DFT results

Crystal	Symmetry	System	Functional	Remark	Net spin on the atom (in its Voronoi cell) [electrons]
4H-silicon carbide	-	N_i-N_C associate, 4H polytype, charge +1, spin 1/2, on the quasi-cubic site of C, about Cs symmetry, nucleus: Si with 1 N at 1.72 Å and 3 C at 1.84 to 1.90 Å, 2.51 Å from the atom with the most spin	r2SCAN on HSE06 geometries	-	0.021
m-hafnium oxide	-	Au_Hf defect, charge 0, spin 1/2, about C1 symmetry, nucleus: Hf with 7 O at 2.07 to 2.16 Å, 2.07 Å from the atom with the most spin	r2SCAN on HSE06 geometries	this charge is never the stable one	-0.017
alpha-quartz silica	#154	C_O defect, charge +1, spin 1/2, about C1 symmetry, nucleus: Si with 4 O at 1.59 to 1.64 Å, 4.24 Å from the atom with the most spin	DD-PBE0 on HSE06 geometries	this charge is never the stable one	0.002
silicon	-	Zn_Si defect, charge -1, spin 1/2, about Cs symmetry, nucleus: Si with 4 Si at 2.36 Å, 7.73 Å from the atom with the most spin, mean of 2 alike	DD-PBE0 on HSE06 geometries	-	0.012